DD-r²SCANH gives RbCu3Se2 in P-3m1 a calculated VBM–CBM gap of 2.71 eV.

HSE predicts that tetragonal Bi2HgSn in No. 122 (remark: doubtful: it includes the strain energy of another functional's geometry) has a formation energy per atom of 0.08 eV atom⁻¹.

GGA-PBEsol predicts that Y2Ni2Sn in Immm (remark: without LO-TO splitting) has a highest Γ-point phonon frequency of 212 cm^-1.

r²SCAN predicts that monoclinic F2NaS2 in No. 12 (remark: without LO-TO splitting) has a highest Γ-point phonon frequency of 773 cm^-1.